First-principles data

At the rev-vdW-DF2//r2SCAN+rVV10 level, AlMeCl2 adsorbed on amorphous Al2O3 with 7.2 OH per nm² (molecularly adsorbed at 0.90 per nm²) (remark: not checked against measurements; one small patch, and a learned potential made the glass; counts from the monomer, though the vapour can be largely dimers; the surface is metastable, as it has a lower form) shows an adsorbate binding energy E<sub>b</sub> (more negative = stronger binding) of -2.24 eV.
According to r2SCAN-D4//ωB97X-D3(BJ), the gas-phase dissociative ionization e⁻ + W(CO)(NO) → W(CO) + NO⁺ + 2 e⁻ (remark: not checked against measurements; a ground state's spin is unsure) has a thermodynamic threshold energy at 0 K of 13.42 eV.
At the r2SCAN+rVV10 level, Pca21-phase ZrO<sub>2</sub> doped with 3.12% Al and 3.12% Sc (cation-site basis) and containing 1.56% compensating O vacancies (O-site basis) (0 GPa, Zr<sub>30</sub>AlScO<sub>63</sub> quasirandom supercell, single configuration) shows a mean static relative permittivity at constant strain of 26.2, a static dielectric constant along the long a axis at fixed strain of 21.9, a b-axis static k value at fixed strain of 26.4 and an ε<sub>c</sub> at fixed strain (static, polar axis) of 30.3.
According to transition-state theory on rev-vdW-DF2//r2SCAN+rVV10, the reaction MoCl4* + H2 → MoHCl3* + HCl on Cu2O(100) with 5.6 bridging OH per nm² (a model of copper's native oxide), carrying the product of O-H* + MoCl5 → O-MoCl4* + HCl (lateral cell area 1.43 nm², under 10 Pa of gas) (remark: not checked against measurements) has an Arrhenius activation energy for desorption of the gaseous product at 250 °C of 0.19 eV and a log10(k<sub>des</sub>/s⁻¹) of the gaseous product at 250 °C of 13.0.
According to transition-state theory on ωB97M-V//r2SCAN+rVV10 with a CCSD(T) cluster correction, the reaction SiHCl(g) + H* → SiH2Cl* (insertion in a surface bond) at a surface Si atom on hydrogen-covered silicon (110) surface (1.25 nm² surface cell) (remark: not checked against measurements) has a log10 r (r in s⁻¹ per free site), from the gas phase at 1 Torr and 400 °C of 3.2, a log10 r (r in s⁻¹ per free site), from the gas phase at 1 Torr and 600 °C of 2.9, a log10 r (r in s⁻¹ per free site), from the gas phase at 1 Torr and 800 °C of 2.8, a log10 r (r in s⁻¹ per free site), from the gas phase at 1 Torr and 1000 °C of 2.7, a log10[k(400 °C)/s⁻¹], starting from the adsorbed state of 10.9 and a log10[k(600 °C)/s⁻¹], starting from the adsorbed state of 11.2.
At the PBEsol ΔSCF on r2SCAN+rVV10 geometries level, a surface N atom (bonded to 2 Si, and to Si of the adsorbate; 1.4 Å below the adsorbate-free surface's top heavy atom) beside the adsorbed product of the step N-H* + N-SiH3* → (N)2SiH2* + H2 (earlier: SiH3(NiPr2) binds at N-H and loses NiPr2 as HNiPr2) on β-Si<sub>3</sub>N<sub>4</sub> (0001) with surface densities of 6.0 nm⁻² for NH<sub>2</sub> and 6.0 nm⁻² for NH (θ = 0.67 nm⁻²) (remark: its lab check passed, but had no case like this; the product may have lower forms) shows a N 1s BE (vs. E<sub>vac</sub> of the adsorbate-free surface, one-point calibration to experiment) of 400.94 eV and a ΔBE(N 1s) vs. the substrate peak of 0.38 eV.
According to LAK ΔSCF on r2SCAN geometries, an In atom (with a share of the trapped electrons; neighbours O at 2.12, 2.14 and 2.30 Å; nearest metal Ga at 2.71 Å; 2.6 Å from the defect) at an O vacancy holding one H (charge -1; as H on metal; the missing O was bonded to 1 Ga and 2 Zn; nearest metals Zn at 2.0 Å, Zn at 2.0 Å, Ga at 2.1 Å, In at 2.6 Å and Ga at 3.3 Å) in amorphous indium gallium zinc oxide with an atomic ratio of In:Ga:Zn = 5:1:3 (remark: not checked against measurements; a learned potential made the glass; metals trap two of the electrons, and in HSE06 such forms are almost never as stable as charge +1; without the cell's charged background, about 0.2 eV higher per unit of positive charge) has a ΔE<sub>B</sub>(In 3d) with respect to the pristine-film In average of -0.06 eV.
At the a collision-limit estimate on r2SCAN-D4//PBE0-D3(BJ) level, the gas-phase reaction Ge(NH2)2(NMe2)2 → Ge(NH2)2(NMe2) + NMe2 (remark: not checked against measurements) shows a log10 of the upper limit to the high-pressure-limit rate constant (s⁻¹) at 200 °C of -8.8, a log10 of the upper limit to the high-pressure-limit rate constant (s⁻¹) at 300 °C of -3.7 and a log10 of the upper limit to the high-pressure-limit rate constant (s⁻¹) at 400 °C of -0.1.
At the rev-vdW-DF2 level, Cu(110) with one Cu atom 1.2 Å below the surface replaced by Pt (remark: this method missed its lab check on pure metals) shows a formation energy of substitutional Pt on the Cu site (referenced to the elemental solids) of -0.59 eV and an energy of the impurity at this site relative to the same kind of site 3.7 Å deep (negative means more stable here) of -0.01 eV.
At the r2SCAN+rVV10//rev-vdW-DF2 level, the surface reaction cyclo[C(CH<sub>2</sub>CH<sub>3</sub>)CH<sub>2</sub>CH<sub>2</sub>CH<sub>2</sub>CH<sub>2</sub>](ads) → cyclo[C(CH<sub>2</sub>CH<sub>3</sub>)CH<sub>2</sub>CH<sub>2</sub>CH<sub>2</sub>CH](ads) + H(ads) on IrSi(011) (Si termination, b < a < c setting) (remark: not checked against measurements) shows a reaction energy relative to isolated adsorbed species, without coadsorbate interactions of 0.23 eV.
According to DFT (r2SCAN), decohesion at a (10-10) layer of gallium atoms substituting for aluminum in aluminum nitride in P6<sub>3</sub>mc (WZ phase, Ga coverage of the plane 1.62 nm⁻² = 1 per 4 primitive surface cells, cell charge q = 0, interlayer distance at the cut 1.79 Å, both surfaces Al–N terminated) has an unrelaxed cleavage energy at full separation of 5.888 J m-2.
According to LC-ωPBE-D3(BJ)/SMD//B3LYP-D4, the aqueous cleavage of the Ge-H bond of GeH(GeH3)2-H (a cluster model of germanium) by HO2⁻ (keeping its O-O bond) (3 extra explicit H2O, [etchant] = 1 M, direct route, no adduct) (remark: this method missed its lab check; the change with temperature is unreliable; ωB97M-V's barriers for Ge and SiGe are far above those from measured etch rates) has a log10 of the Eyring rate constant per bond (s⁻¹) at 80 °C and 1 M etchant of -8.9.
According to DFT (PBEsol), a coherent rutile TiO<sub>2</sub>/SnO<sub>2</sub> multilayer with periodic (001) stacking (1 and 1 cation planes in turn, stress-free, space group Cmm2, the ideal rutile cell's axes a ≤ b) (remark: the same calculation in PBEsol on the r2SCAN+rVV10 structure missed its lab check) has an a-axis high-frequency permittivity ε<sub>∞</sub> of 5.31, an electronic dielectric constant ε<sub>∞</sub> along b of 5.31 and an ε<sub>∞</sub> along c of 6.13.
According to r2SCAN+rVV10, a freestanding (011)-oriented Hf<sub>0.5</sub>Zr<sub>0.5</sub>O<sub>2</sub> thin film 8 cation layers thick, cut from the ferroelectric orthorhombic Pca2_1 phase ([001] polar axis, Hf and Zr on alternating atomic planes, H<sub>2</sub>O adsorbed on both surfaces at 2 per 37 Å² each) (remark: not checked against measurements; it may have no barrier to the lower form; sensitive to the arrangement of H; only metastable; the k-mesh can miss a band edge) has an ionization energy at the positive polar face of 4.16 eV, an ionisation potential at the negatively polarised face of 6.30 eV, an E<sub>vac</sub> − E<sub>CBM</sub> at the positive polar face of 0.92 eV, an electron affinity of the negative polar surface of 3.06 eV and a calculated bandgap (counting any surface states) of 3.2 eV.
According to PBEsol ΔSCF on HSE06 geometries, an N atom (bonded to 1 B at 1.53 Å and 2 Si at 1.70 to 1.72 Å; bonded to the added B; 2.1 Å into the amorphous Si4O5N2 from the interface) at a Si dangling bond (backed by two N and one O) with B in place of the Si (charge 0; 1.6 Å into the amorphous Si4O5N2 from the interface) in a stack of Si<sub>4</sub>O<sub>5</sub>N<sub>2</sub>-on-silicon system with (001) substrate orientation (remark: atoms' shifts narrowly missed their lab check; one small model of the interface) has an E<sub>B</sub> − ⟨E<sub>B</sub>⟩ for N 1s (average taken inside the amorphous Si<sub>4</sub>O<sub>5</sub>N<sub>2</sub> without the defect) of -0.17 eV, a N 1s core-level shift in the initial-state approximation, relative to the average for atoms inside the amorphous Si<sub>4</sub>O<sub>5</sub>N<sub>2</sub> in the absence of the defect of 0.09 eV and a final-state contribution to the N 1s core-level shift relative to the mean line inside defect-free amorphous Si<sub>4</sub>O<sub>5</sub>N<sub>2</sub> of -0.26 eV.
According to LAK on r2SCAN geometries, an O atom (neighbours Ga at 1.81 Å (which has 4 O), Zn at 1.86 Å (2 O), Zn at 1.96 Å (4 O); 5.73 Å from the defect) at an O vacancy holding one H (charge 0; as H on metal; the missing O was bonded to 1 Ga and 2 Zn; nearest metals Ga at 1.8 Å, Zn at 1.9 Å, Zn at 2.1 Å, Zn at 3.0 Å and Ga at 3.4 Å) in amorphous Ga-Zn oxide (Ga:Zn = 1:2) (remark: not checked against measurements; a learned potential made the glass; this form is never the stable one in HSE06) has a ¹⁷O Fermi contact term of -43.0 MHz, a principal ¹⁷O HFCC (smallest in magnitude) of -32.8 MHz, a ¹⁷O hyperfine tensor eigenvalue of second-largest magnitude of -33.1 MHz and a largest-magnitude ¹⁷O A-tensor principal component of -62.9 MHz.
At the r2SCAN+rVV10 level, Cd-doped monoclinic ZrO<sub>2</sub> (P21/c) with Cd on 9.38% of cation sites and charge-compensating vacancies on 4.69% of O sites (0 GPa, Zr<sub>29</sub>Cd<sub>3</sub>O<sub>61</sub> quasirandom supercell, single configuration) shows a density of 5.821 g/cm^3 and an effective polar vibrational mode frequency of 331 cm-1.
According to PBEsol ΔSCF on r2SCAN+rVV10 geometries, a surface Ir atom (bonded to H and 9 Ir; level with the adsorbate-free surface's top heavy atom; one of 3 alike) beside reacted B2H6 (split into B2H3 (on Ir) and 3 × H (on Ir)) on bare Ir(111) (coverage 0.98 per nm²) (remark: its lab check passed, but had no case like this; other products may be lower) has a binding energy of the Ir 4f7/2 photoemission line (zero at the Fermi level, calibrated using one measured line) of 60.33 eV and a ΔBE(Ir 4f7/2) vs. the substrate peak of -0.48 eV.
According to ωB97X-D3(BJ), gaseous HfEtCl⁺ (doublet, rearranged, cation of: chloro(ethyl)hafnium) has a minimum Hf-C distance of 2.104 Å and a d(Hf–Cl) of 2.262 Å.
At the harmonic transition-state theory on r2SCAN+rVV10//rev-vdW-DF2 level, the reaction CH3N* → CH2N* + H* on Ni/Si-terminated NiSi(111) (remark: the same calculation in rev-vdW-DF2 missed its lab check on barriers) shows a log10 of the forward rate constant in s⁻¹ at 200 °C of 2.9, a log10 of the forward rate constant in s⁻¹ at 300 °C of 4.6, a log10 of the forward rate constant in s⁻¹ at 400 °C of 5.7 and a log10 k<sub>b</sub> (s⁻¹ per site, unit coverages) at 300 °C of 1.7.
According to HSE06 on r2SCAN geometries, an O atom (bonded to 2 In and 1 Ga; 2.44 Å from the defect) at an O vacancy holding two H (charge 0; as two H on metals; the missing O was bonded to 2 In, 1 Ga and 1 Zn; nearest metals Ga at 2.0 Å, In at 2.4 Å, Zn at 2.4 Å, In at 2.5 Å and In at 3.2 Å) in amorphous indium gallium zinc oxide with an atomic ratio of In:Ga:Zn = 4:1:1 (remark: such values missed their lab check; a learned potential made the glass) has a ¹⁷O quadrupole coupling constant (C_Q) of 6.14 MHz.
According to r2SCAN + T-matrix and Boltzmann transport, interstitial Ni in 3C-SiC in F-43m (neutral, 1e20 defects/cm³) (remark: this method missed its lab check; may not be converged in the phonon mesh) has a lattice contribution to the thermal conductivity at 200 K of 330 W m-1 K-1, a lattice contribution to the thermal conductivity at 400 K of 188 W m-1 K-1 and a lattice contribution to the thermal conductivity at 600 K of 133 W m-1 K-1.
At the transition-state theory on r2SCAN+rVV10 level, the reaction Hf(NMe2)4 → Hf(NMe2)3* + NMe2* (Hf(NMe2)4 = tetrakis(dimethylamido)hafnium) at a full inhibitor layer of butanal (bound by butanal → C4H7O* + ½ H2; 4.0 per nm²) on bare W(110) (1.48 nm² cell, gas at 10 Pa) (remark: not checked against measurements; a higher saddle may lie on the way; the inhibitors move aside, over an unknown barrier; with estimated vibrations) shows a log10 of the frequency factor for reaction of the adsorbed molecule in s⁻¹ at 250 °C of 8.2 and a log10 of the rate constant from the adsorbed state in s⁻¹ at 250 °C of -20.9.
At the harmonic transition-state theory on RPBE//rev-vdW-DF2 level, the reaction BHI* → BH* + I* on Mo(321) shows a log10 of the forward rate constant in s⁻¹ at 200 °C of 12.5, a log10 of the forward rate constant in s⁻¹ at 300 °C of 12.5, a log10 of the forward rate constant in s⁻¹ at 400 °C of 12.5 and a log10 k<sub>b</sub> (s⁻¹ per site, unit coverages) at 300 °C of -2.4.
According to optB88-vdW//r2SCAN+rVV10, the reaction HexSH → C6H13S* + H* (by S-H scission, opening one of the surface's Si-O bonds; HexSH = hexanethiol) on OH-terminated amorphous SiO<sub>2</sub> (4.1 OH nm⁻²) (1.45 nm² supercell) (remark: r2SCAN+rVV10 missed its lab check on barriers; a lower path may exist; one patch of a glass that a learned potential made; the saddle covers only part of the step; the slab has a lower form) has an E<sub>a</sub> from the adsorbed state of 1.68 eV and a transition-state energy relative to the separated reactants of 0.38 eV.
According to ωB97M-V/SMD//B3LYP-D4 with 12 explicit outer waters, aqueous [In(HO2)(H2O)5]²⁺ (octahedral, singlet, ligand bound by 1 O, protonated at O; ligand, in any protonation state: peroxide) has a net intrinsic atomic orbital charge of the outer-sphere water molecules of 0.69 e.
According to DD-r2SCAN, Li on Ga's site next to a vacancy of N in wurtzite GaN in P63mc (net spin 1 μB at charge 0 and 0 μB at charge -1, in a metastable form at charge -1) (remark: one charge is never the lowest (negative U); such barriers missed their lab check, and real ones can be far lower) has a height of the crossing point above the initial-state minimum in the configuration coordinate diagram, electron capture at q = 0 of 0.34 eV, an E<sub>b</sub> (Marcus), electron capture, q = 0 of 0.37 eV and a ΔE<sub>b</sub> for h⁺ capture (Marcus), initial charge state -1 of 0.07 eV.
At the HSE06 on r2SCAN geometries level, an O atom (bonded to 1 In and 3 Zn; 3.35 Å from the defect) at interstitial H (charge -1; as a hydroxyl; nearest metals In at 2.3 Å, Zn at 2.4 Å, Zn at 2.5 Å, Zn at 2.5 Å and Zn at 2.6 Å) in a-InZnO (In:Zn = 1:5) (remark: such values missed their lab check; a learned potential made the glass; metals trap two of the electrons, and in HSE06 such forms are almost never as stable as charge +1) shows a ¹⁷O quadrupole coupling constant (C_Q) of 5.86 MHz.
According to r2SCAN-D4/SMD//B3LYP-D4, Si–O bond scission in Si(CH<sub>3</sub>)(OH)<sub>2</sub>–OH (low-k SiCOH cluster model) by HF together with H<sub>3</sub>O⁺ in water (associative mechanism, not the lowest pathway located, 3 additional explicit waters, preformed etchant complex at 1 mol/L) (remark: this method missed its lab check) has a Gibbs free energy barrier at 25 °C (largest rise from the reactants or any preceding minimum) of 61.9 kJ mol⁻¹.
According to transition-state theory on r2SCAN+rVV10 (no better than guessing on published processes), the initial uptake of bis(cyclopentadienyl)dihydridomolybdenum after the inhibitor acetylacetone (enol) (100 Pa; a layer with a one-molecule gap in each cell wherever it stays) on bare TiN(100) versus amorphous SiO2 with 4.1 OH per nm² (precursor at 10 Pa) (remark: this method missed its lab check on sticking probabilities; first steps on ideal surfaces, not a film's selectivity; one patch of a glass that a learned potential made; the limits are for a further step that takes 1 s or no time; the slab has a lower form; this approach missed its lab check on selectivity; uptake on SiO2 may be too high; uptake on TiN(100) may be too low) has a lower bound on log10 of the TiN(100):SiO<sub>2</sub> uptake-rate ratio at 150 °C of -44.5, a lower bound on log10 of the TiN(100):SiO<sub>2</sub> uptake-rate ratio at 250 °C of -32.2, a lower bound on log10 of the TiN(100):SiO<sub>2</sub> uptake-rate ratio at 350 °C of -25.3, an upper end of the estimated range of log10 of the TiN(100)-to-SiO<sub>2</sub> uptake rate ratio at 150 °C of -26.7, an upper end of the estimated range of log10 of the TiN(100)-to-SiO<sub>2</sub> uptake rate ratio at 250 °C of -21.6 and an upper end of the estimated range of log10 of the TiN(100)-to-SiO<sub>2</sub> uptake rate ratio at 350 °C of -18.2.
According to PBE0-D3(BJ) on r2SCAN+rVV10 geometries, one CO molecule in organosilicate glass (SiCOH) with two methyl groups to three Si (modelled as Si27C18O45H54) (remark: not checked against measurements; the glass is a bond-switching model; in some cells a lower path may be missing, or the top is approximate, as no saddle converged, or one of the path's saddles is unconfirmed, so the barrier may be too low) has a permeation energy barrier ΔE<sub>perm</sub> (top of the easiest pathway through the glass, with the free gas as zero), median value for 5 cells of 0.15 eV and an activation energy for diffusion, from the most stable site to the top of the easiest path through the glass (median of 5 cells) of 0.40 eV.
According to r2SCAN+rVV10, Hf(NMe2)4 adsorbed on Ge(100)-(2×1), with one Cl on each dimer atom (molecularly adsorbed at 0.78 per nm²) (remark: the gap nearly closes, so it's sensitive to the cell and method; at best metastable, as a reacted form is lower in r2SCAN+rVV10) has a substrate deformation energy E<sub>def</sub>,sub of 0.01 eV, a molecular deformation energy on adsorption of 0.02 eV, an E<sub>int</sub> between the deformed adsorbate and surface of -0.66 eV and a nonlocal correlation contribution to the adsorption energy (dispersion) of -0.46 eV.